Simulation summary

| formula | space group | system | method | remark | surface energy [J/m²] | experiment |
|---|---|---|---|---|---|---|
| RbSbF6 | R-3 | (11-20) surface, 3.9 Å film | r²SCAN | - | 0.13 | - |
| rock salt cadmium monoxide(001) | - | t_film = 11.9 Å | r²SCAN | doubtful: it includes the strain energy of another functional's geometry | 0.82 | CdO (Fm-3m): mean surface energy = 0.5 J/m² (rough surface enthalpy from heat of dissolution of powder, heat of solution calorimetry) |
| GdB12 (gadolinium dodecaboride) | Fm-3m | (001) slab, t_film = 11.2 Å | GGA-PBEsol | - | 3.85 | - |
| ordered Sc0.5Al0.5N(11-20) | P3m1 | t_film = 6.7 Å | LDA | doubtful: it includes the strain energy of another functional's geometry | 1.79 | - |
| half-Heusler NiScSb(110) | - | t_film = 10.7 Å | PBEsol+U | doubtful: it includes the strain energy of another functional's geometry | 1.56 | - |
| ordered Hf0.5Zr0.5O2(010) | Pc | t_film = 15.9 Å | MACE-MPA-0 (machine-learned potential) | - | 0.98 | - |
| ordered Hf0.5Zr0.5Si0.5Ge0.5(100) | Pmn21 | t_film = 3.8 Å | GGA-PBE | doubtful: it includes the strain energy of another functional's geometry | 1.69 | - |
| RuBiO3(11-20) | R3c | t_film = 5.8 Å | MACE-MPA-0 (machine-learned potential) | - | 0.81 | - |
| ReMo2(001) | Fmmm | t_film = 19.9 Å | revPBE | doubtful: it includes the strain energy of another functional's geometry | 2.79 | - |
| Ta2O5 (ditantalum pentoxide) | Cmmm | (010) slab, t_film = 13.0 Å | PET-OMat-S (machine-learned potential) | - | 0.63 | - |
| Cd4HgS5 | I-4m2 | (100) surface, 4.2 Å film | PET-OMAD-S (machine-learned potential) | - | 0.32 | - |
| Cd3Se2Te(11-20) | P3m1 | t_film = 8.8 Å | PET-OMat-S (machine-learned potential) | - | 0.21 | - |